DFT results

crystal  system  functional  effective coordination number of As  mean bond length of As [Å]
flat-held layered hexagonal Al0.67Sc0.33N containing As substituents on 8.33% of anion sites  fully relaxed, single Al32Sc16N44As4 SQS  r2SCAN+rVV10  4.9  2.423